[DFT (LDA)] Mn-Fe compound MnFe2 [No. 164], under biaxial strain of -4.5% in the (0001) plane: lattice strain Δd/d0 of the (0001) planes = 2.532 %
[DFT-PBE] In2GaAlO6 (indium gallium aluminum oxide) [No. 187], under biaxial strain of +0.5% in the (0001) plane: lowest zone-center optical phonon frequency (negative if imaginary) = 85.36 cm-1, mean electronic dielectric constant ε∞ = 4.309